Computed values

Calculations on LaNiAl2 [Cmmm] (+0.75% biaxial strain in the (001) plane) with SevenNet-l3i5 (machine-learned potential) yield a strain energy of 0.833 meV atom⁻¹ and an average in-plane stress (tensile positive) of 0.873 GPa.